Calculated properties

- Al$_{4}$BAs$_{3}$Sb$_{2}$ [Cm]: r2SCAN ΔH$_{f}$ -0.29 eV per atom
- tolbachite (copper(II) chloride): rev-vdW-DF2 ΔH$_{f}$ -0.64 eV per atom; vs experiment: formation enthalpy = -220 kJ/mol, or -0.76 eV/atom (298 K)
- In$_{2}$SSe$_{2}$ [R3m]: LDA (remark: doubtful: it includes the strain energy of another functional's geometry) ΔH$_{f}$ -0.58 eV per atom
- Cs2Ba2AsSb [P4mm]: SCAN+rVV10 (remark: doubtful: it includes the strain energy of another functional's geometry) ΔH$_{f}$ -0.90 eV per atom
- AlPd$_{3}$ [Pm$\bar{3}$m]: LDA (remark: doubtful: it includes the strain energy of another functional's geometry) ΔH$_{f}$ -0.62 eV per atom
- VMo$_{3}$B$_{4}$ [Cmc2$_{1}$], Cmc21 order with 40% unlike pairs: PET-OMAD-S (machine-learned potential) ΔH$_{f}$ -0.65 eV per atom
- Zr$_{2}$Pt$_{2}$S$_{3}$Se$_{5}$ [Pm]: r2SCAN+rVV10 ΔH$_{f}$ -1.05 eV per atom
- ordered Mo$_{0.75}$W$_{0.25}$O$_{3}$ [Cm]: r2SCAN+rVV10 ΔH$_{f}$ -2.15 eV per atom
- Ca$_{4}$N$_{2}$HBr [R$\bar{3}$m]: PBEsol ΔH$_{f}$ -1.22 eV per atom
- VAg$_{5}$ [P2/m]: SevenNet-0 (machine-learned potential) ΔH$_{f}$ 0.20 eV per atom
- PtNi$_{2}$Si [I$\bar{4}$m2]: MS-PBEl ΔH$_{f}$ -0.44 eV per atom
- InB2NSb2 [P3m1]: HSE06 ΔH$_{f}$ 0.19 eV per atom